First-principles data

[SG4] trigonal Cs₂NiTeO₆ (P3̄m1, trigonal), at 8 GPa: mean atomic volume = 15.3 Å^3/atom
[GGA-PBEsol] ScCu3P2 (P-3m1): calculated band gap = 0.00 eV
[HSE] orthorhombic Hg₂Mg₃Se₄Te (Imm2, orthorhombic): calculated minimum vertical band gap = 1.139 eV
[HISS] triclinic AlGaP₂Te₄Se₄ (P1, triclinic), +1% uniaxial strain along [100], other dimensions held: calculated minimum vertical band gap = 1.782 eV, hole eff. mass (directional harmonic avg.) = 0.745 m₀
[LDA] C14H18Br2I2N2 (P-1) (remark: doubtful: it includes the strain energy of another functional's geometry): formation energy = -0.19 eV atom⁻¹
[HSE06+D3] monoclinic In₃GaTeSe₂S (P2/m, monoclinic), +2.25% shear strain between [100] and [010]: calculated band gap = 1.19 eV
[HSE] tetragonal Lu₅SbBi₄ (I4/m, tetragonal), on the lattice of Y5SbBi4: calculated band gap = 0.00 eV
[r2SCAN+rVV10] rhombohedral Ba₂Pd₆GaAs (R3̄m, rhombohedral), -1.5% uniaxial strain along [0001] (remark: doubtful: the average over energy may be far from the value at the Fermi level itself, and can even change the other way): DOS near E_F (about ±0.2 eV) = 0.280 states/eV per atom
[r²SCAN] monoclinic Ag₅Si (C2/m, monoclinic): formation energy = 0.13 eV atom⁻¹
[HISS] monoclinic Zr₄HfAlN₆ (C2/m, monoclinic), +0.5% biaxial strain in the (001) plane: calculated band gap = 0.00 eV
[GGA-PBEsol] Ba2GaAgO4 (P4/mmm), on the lattice of Ba2ScAgO4: calculated band gap = 0.85 eV
[PET-OMAD-S (machine-learned potential)] orthorhombic YZr₂Ge₄ (Immm, orthorhombic): mean atomic volume = 19.4 Å^3/atom
[vdW-DF2] monoclinic TaVS₄ (C2/m, monoclinic): DOS near E_F (about ±0.4 eV) = 0.450 states/eV per atom, spin polarization near the Fermi level = -29.65 %, largest on-site spin moment = 1.111 Bohr magnetons
[PET-MAD-S 1.6 (machine-learned potential)] monoclinic VTa₅C₆ (C2/m, monoclinic): B_0 = 258 GPa
[MS0] hexagonal ScTaPt₄Ga₂ (P6̄m2, hexagonal), at 9 GPa: DOS near E_F (about ±0.2 eV) = 0.404 states/eV per atom
[MACE-MPA-0 (machine-learned potential)] hexagonal Sc₂CuAgO₄ (P6̄m2, hexagonal): C44 = 12.04 GPa, Hill-averaged Poisson ratio = 0.366
[GGA-PBEsol] tetragonal HgAl₂Po₄ (I4̄, tetragonal), +3% biaxial strain in the (001) plane: mean atomic volume = 35.1 Å^3/atom
[GGA-PBEsol] orthorhombic Sr₂SnSb₂ (Cmc2₁, orthorhombic) (remark: doubtful: the gap is so narrow that the bands may be crossed or inverted): calculated band gap = 0.03 eV
[HISS] RhCu4Al5 (C2/m), +3% biaxial strain in the (010) plane: calculated band gap = 0.00 eV
[PET-MAD-S 1.6+D3(BJ) (machine-learned potential)] trigonal Cd₂Zn₄S₃Se₃ (P3m1, trigonal): Voigt–Reuss–Hill shear modulus = 22.94 GPa, E_Hill = 61.40 GPa, C11 = 92.24 GPa, C12 = 47.06 GPa, C13 = 43.02 GPa, C33 = 121.9 GPa
[GW (G₀W₀@HSE06)] HfSi5N8 (I-4), +1% biaxial strain in the (001) plane: calculated band gap = 5.17 eV
[HSE12s] orthorhombic WMn₂AlB₄ (Pmmm, orthorhombic) (remark: doubtful): lowest zone-center optical phonon frequency (negative if imaginary) = 122.9 cm^-1
[r²SCAN] hexagonal YbPt₅ (P6/mmm, hexagonal), +1.6% uniaxial strain along [0001]: mean transverse strain ε_trans = -0.466 %
[r²SCAN] tetragonal KScRu₂O₆ (P4/mmm, tetragonal), at 6 GPa: relative volume variation = -2.818 %